Computed values

crystal & space group & case & functional & remark & result \\
\hline
beta-NaFeO2-type MgSiN2 & - & Cu interstitial defect (Cu_i) & DFT-r2SCAN & - & binding energy (BE) of one additional Cu atom -6.43 eV; volume change on inserting one Cu atom 15.2 Å^3; Cu-induced change in net cell magnetic moment (one atom added) 1 μ_B \\
Gd2ZrO5 & Cmcm & interstitial Cu & DFT-r2SCAN & - & binding energy (BE) of one additional Cu atom -2.76 eV; volume change on inserting one Cu atom 1.9 Å^3; Cu-induced change in net cell magnetic moment (one atom added) 1 μ_B \\
Zn2Zr3O & P4132 & Cu interstitial defect (Cu_i) & DFT-r2SCAN & - & binding energy (BE) of one additional Cu atom -1.89 eV; volume change on inserting one Cu atom 15.6 Å^3; Cu-induced change in net cell magnetic moment (one atom added) -1.6 μ_B \\
TiSc3N4 & Cmmm & Cu interstitial defect (Cu_i) & DFT-r2SCAN & - & binding energy (BE) of one additional Cu atom -5.42 eV; volume change on inserting one Cu atom 19.2 Å^3; Cu-induced change in net cell magnetic moment (one atom added) 0.00 μ_B \\
BaB4S7 & Pmn21 & Cu interstitial defect (Cu_i) & r2SCAN+rVV10 & - & binding energy (BE) of one additional Cu atom -2.97 eV; volume change on inserting one Cu atom 21.2 Å^3; Cu-induced change in net cell magnetic moment (one atom added) 1 μ_B \\
ordered W0.25Mo0.75 & Fm-3m & Cu interstitial defect (Cu_i) & DFT-r2SCAN & sensitive to the k-mesh & binding energy (BE) of one additional Cu atom -6.85 eV \\
Rh4YGe6 & I-42m & Cu interstitial defect (Cu_i) & DFT-r2SCAN & - & binding energy (BE) of one additional Cu atom -0.55 eV; volume change on inserting one Cu atom 5.7 Å^3; Cu-induced change in net cell magnetic moment (one atom added) 0.00 μ_B \\
SrZnBi2 & I4/mmm & interstitial Cu & r2SCAN+rVV10 & - & binding energy (BE) of one additional Cu atom -0.21 eV; volume change on inserting one Cu atom 7.3 Å^3; Cu-induced change in net cell magnetic moment (one atom added) 0.00 μ_B \\